First-principles data

Formula & Symmetry & Functional & Shortest bond length from Fe to its first coordination sphere [angstrom] & Longest Fe–neighbour distance in the first coordination sphere [angstrom] \\
\hline
monoclinic FeNbTe$_4$ & Pm, no. 6 & rev-vdW-DF2 & 2.469 & 3.066 \\
monoclinic FePdAs$_2$Se$_2$ & P2$_1$, no. 4 & GGA-PBEsol & 2.302 & 2.390 \\
monoclinic FePtGe$_2$ & P2$_1$, no. 4 & GGA-PBE & 2.424 & 2.684 \\
monoclinic FeNiP & Pm, no. 6 & GGA-PBE & 2.154 & 2.716 \\
monoclinic FeNbSe$_4$ & Cm, no. 8 & PBE+D3(BJ) & 2.411 & 2.432 \\